rev-vdW-DF2 gives Ir in place of one Si atom 2.3 Å below the Mo/Si-terminated tetragonal MoSi2(110) surface (remark: this method missed its lab check on pure metals) a substitution energy of Ir for Si relative to bulk Ir and bulk Si of 2.19 eV and a segregation energy E$_{seg}$ with respect to the same type of site at a depth of 4.5 Å (negative if this site is favoured) of -0.60 eV.
rev-vdW-DF2 gives one Ga_N substitutional defect at 2.1 Å depth under the TiN(100) surface (remark: this method missed its lab check on pure metals; run without spin, though it may be magnetic) a Ga-for-N substitution energy relative to gas-phase GaH$_3$ less 3/2 H$_2$ (Ga source) and gas-phase NH$_3$ less 3/2 H$_2$ (N sink) of 4.86 eV and a segregation energy E$_{seg}$ with respect to the same type of site at a depth of 4.3 Å (negative if this site is favoured) of -0.29 eV.
BEEF-vdW on rescaled rev-vdW-DF2 geometries gives H_Pt in the outermost atomic layer of Pt(111) (H sits at the side of the vacancy, whose formation is included) (remark: the same calculation in rev-vdW-DF2 missed its lab check on pure metals) an E$_{subst}$(H_Pt) relative to ½ H$_2$(g) and Pt(s) of 0.53 eV and a segregation energy E$_{seg}$ with respect to the same type of site at a depth of 4.6 Å (negative if this site is favoured) of -0.24 eV.
r2SCAN+rVV10 on rescaled rev-vdW-DF2 geometries gives Sc in place of one Ir atom in the top plane of the stepped Ir(211) surface (remark: the same calculation in rev-vdW-DF2 missed its lab check on pure metals; run without spin, though it may be magnetic) a substitution energy of Sc for Ir relative to bulk Sc and bulk Ir of -3.40 eV and a segregation energy E$_{seg}$ with respect to the same type of site at a depth of 4.6 Å (negative if this site is favoured) of -1.31 eV.
RPBE on r2SCAN geometries gives Pt on Ti's site in amorphous TiSi (mean over sites) (remark: not checked against measurements; a learned potential made the glass) a site-substitution energy against elemental bulk Pt and Ti of 0.09 eV.
RPBE on rescaled rev-vdW-DF2 geometries predicts that substitutional In on the Ti site 1.0 Å below the Si-terminated C49-TiSi$_2$(021) surface (axes a < c < b, In relaxes off the site) (remark: the same calculation in rev-vdW-DF2 missed its lab check on pure metals; the real surface would probably be partly covered by its own adatoms) has a substitutional impurity formation energy (μ_In set by gaseous InH$_3$ minus 3/2 H$_2$, μ_Ti by bulk solid Ti) of 0.36 eV.
RPBE on rescaled rev-vdW-DF2 geometries predicts that N in place of one Sc atom 2.6 Å below the Sc-terminated ScSi(010) surface (axes c < a < b, N relaxes off the site) (remark: the same calculation in rev-vdW-DF2 missed its lab check on pure metals) has a substitutional impurity formation energy (μ_N set by gaseous NH$_3$ minus 3/2 H$_2$, μ_Sc by bulk solid Sc) of 3.62 eV.
r2SCAN+rVV10 on rescaled rev-vdW-DF2 geometries predicts that Nb_Rh in RhSi(011) (structure type MnP, Si termination, depth 0.8 Å) (axes b < a < c) (remark: the same calculation in rev-vdW-DF2 missed its lab check on pure metals) has a substitution energy of Nb for Rh relative to bulk Nb and bulk Rh of 2.04 eV and a segregation energy E$_{seg}$ with respect to the same type of site at a depth of 3.3 Å (negative if this site is favoured) of 0.27 eV.